{"compound": "SnGeSi₂O₈", "space_group": "P2/m, no. 10", "method": "SOGGA", "ΔH_f [eV atom⁻¹]": -2.20}